[r2SCAN meta-GGA] Ba2Mg2Zn3 (space group C2/m): density of states at the Fermi level = 0.63 per eV per atom
[r²SCAN+rVV10] Cs₇Fe₄S₈ (space group Cc): average volume per atom = 31 A^3/atom
[r2SCAN meta-GGA] ordered W₀.₅Mo₀.₅B (space group Pmc2₁): imaginary part of the interband dielectric function at 3 eV = 14, imaginary part of the interband dielectric function at 5 eV = 13
[r2SCAN meta-GGA] Ca₂Ga₂Zn (space group C2/m): ΔH_f = -0.5 eV per atom
[r2SCAN meta-GGA] CoRu2Al3 (space group P4/mmm): worst-axis ρ_0λ = 13.4 ×10⁻¹⁶ Ω m²
[r²SCAN+rVV10] C₁₆H₁₃CuIN₂P (space group P1̄): ΔH_f = 0.0 eV per atom
[r2SCAN meta-GGA] Mo₃V₂ (space group R3̄m): spectral width of the hyperbolic regime = 0.00 eV, average interband ε₂ between 800 and 2500 nm = 50
[r2SCAN meta-GGA] NaNp₂PdSe₄ (space group Cmcm): magnetic moment at the Pd site = -0.15 μ_B, magnetic moment at the Np site = 3.55 μ_B
[r²SCAN+rVV10] Se₄TiV (space group P2/m): ħω_p = 2.05 eV, r.m.s. Fermi speed = 3.49 ×10⁵ m/s, product of resistivity and mean free path = 46.6 ×10⁻¹⁶ Ω m², minimum unscreened plasma frequency = 0.98 eV, max. plasma freq. = 2.49 eV, ρ_0λ along the best axis = 31.9 ×10⁻¹⁶ Ω m²
[r2SCAN meta-GGA] In₂NbRh₃ (space group P4/mmm): imaginary part of the interband dielectric function at 3 eV = 13, imaginary part of the interband dielectric function at 5 eV = 10
[r2SCAN meta-GGA] La₃Ni₄ (space group Cmcm): average volume per atom = 20 A^3/atom
[r2SCAN meta-GGA] AsO₉P₃ (space group Cc): elastic constant C44 = 19.9 GPa, elastic constant C55 = 22.9 GPa, elastic constant C66 = 43.5 GPa, elastic constant C15 = -16.6 GPa, elastic constant C25 = 1.6 GPa, elastic constant C35 = -6.2 GPa
[r2SCAN meta-GGA] CNi₄Sr (space group P6/mmm): average volume per atom = 13 A^3/atom
[r²SCAN+rVV10] InN₂SnSr₄ (space group Amm2): calculated SOC-corrected band gap = 0.00 eV
[r²SCAN+rVV10] Cs₂Li₂PuTe₄ (space group C2/m): absolute value of the nuclear quadrupole coupling constant of lithium = 0.027 MHz, highest nuclear quadrupole resonance frequency of lithium = 0.015 MHz
[r2SCAN meta-GGA] O₆PdRbTe (space group P312): density of states at the Fermi level with spin-orbit coupling = 0.31 per eV per atom
[r²SCAN+rVV10] C₁₉H₉F₆O₃P (space group R3̄c): m_e* = 4.40 m_0
[r2SCAN meta-GGA] Ca₂Pt₄Sn₃Zn (space group P4̄m2): absolute value of the nuclear quadrupole coupling constant of zinc = 1.55 MHz, highest nuclear quadrupole resonance frequency of zinc = 0.464 MHz
[r2SCAN meta-GGA] Ag4ZnIn (space group C2/m): σ_abs/V for a small spherical nanoparticle in water at λ = 400–700 nm = 18 μm²/μm³, σ_abs/V for a small spherical nanoparticle in water at λ = 700–1350 nm = 2.1 μm²/μm³
[r2SCAN meta-GGA] Ta14NbRh (space group Cmmm): imaginary part of the interband dielectric function at 0.5 eV = 121, imaginary part of the interband dielectric function at 0.75 eV = 46, imaginary part of the interband dielectric function at 1 eV = 29, imaginary part of the interband dielectric function at 1.25 eV = 23, imaginary part of the interband dielectric function at 1.5 eV = 20, imaginary part of the interband dielectric function at 2 eV = 16
[r2SCAN meta-GGA] Ca₂La₃Sn₃ (space group P6₃/mcm): ΔH_f = -0.8 eV per atom
[r2SCAN meta-GGA] P₂SrZr (space group R3m): imaginary part of the interband dielectric function at 0.5 eV = 0.55, imaginary part of the interband dielectric function at 0.75 eV = 5.9, imaginary part of the interband dielectric function at 1 eV = 12, imaginary part of the interband dielectric function at 1.25 eV = 21, imaginary part of the interband dielectric function at 1.5 eV = 19, imaginary part of the interband dielectric function at 2 eV = 8.9
[r2SCAN meta-GGA] Ni₅PdSc₆ (space group Cmmm): elastic constant C11 = 182 GPa, elastic constant C12 = 83.9 GPa, elastic constant C13 = 86.8 GPa, elastic constant C22 = 181 GPa, elastic constant C23 = 86.2 GPa, elastic constant C33 = 178 GPa
[r2SCAN meta-GGA] Al₂Ga₄La (space group Immm): σ_abs/V for a small spherical nanoparticle in water at λ = 400–700 nm = 10 μm²/μm³, σ_abs/V for a small spherical nanoparticle in water at λ = 700–1350 nm = 2.8 μm²/μm³
[r²SCAN+U shifted to the HSE06 gap] Br₂CoF₂K₂ (space group C2/m): direct absorption edge (α = 1 μm⁻¹) = 5.24 eV, calculated absorption onset relative to the band gap = 0.54 eV, direct absorption edge (α = 10 μm⁻¹) = 5.88 eV, α_direct at λ = 589 nm = 0.00 per μm, ideal solar cell efficiency η (thickness L = 0.5 μm, direct absorption) = 0.0 %
[r2SCAN meta-GGA] CuGeY (space group P6₃/mmc): N_4d(E_F) of Y in states/(eV·Y atom) = 0.62, N_3d(E_F) of Cu in states/(eV·Cu atom) = 0.066, N_4s(E_F) of Ge in states/(eV·Ge atom) = 0.004, N_4p(E_F) of Ge in states/(eV·Ge atom) = 0.13
[r2SCAN meta-GGA] Fe₄PdRh (space group F4̄3m): magnetization M = 2.0 Bohr magnetons per atom
[r2SCAN meta-GGA] Zr4AgIn (space group Cmmm): mean Bader charge on zirconium atoms = 0.47 e, mean Bader charge on silver atoms = -1.08 e, mean Bader charge on indium atoms = -0.80 e
[r²SCAN+rVV10] Tl2AgAuTe2 (space group P-6m2): density of states at the Fermi level with spin-orbit coupling = 0.004 per eV per atom
[r²SCAN+rVV10 shifted to the HSE06 gap] Fr₂Se₃U (space group Cmcm): calculated absorption onset relative to the band gap = 0.32 eV, direct absorption edge (α = 10 μm⁻¹) = 3.75 eV, α_direct at λ = 589 nm = 0.00 per μm, ideal solar cell efficiency η (thickness L = 0.5 μm, direct absorption) = 2.6 %
[r²SCAN+U+rVV10] AgBr₄CoNa (space group I4̄): Co-site V_zz = 8.00 ×10²¹ V/m², asymmetry parameter η of the Co EFG tensor = 0.00, absolute value of the nuclear quadrupole coupling constant of cobalt = 81.3 MHz, highest nuclear quadrupole resonance frequency of cobalt = 17.4 MHz, Br-site V_zz = 13.8 ×10²¹ V/m², asymmetry parameter η of the Br EFG tensor = 0.94
[r2SCAN meta-GGA] GaNd₄S₉Sb (space group Aea2): absolute value of the nuclear quadrupole coupling constant of antimony = 343 MHz, highest nuclear quadrupole resonance frequency of antimony = 95.6 MHz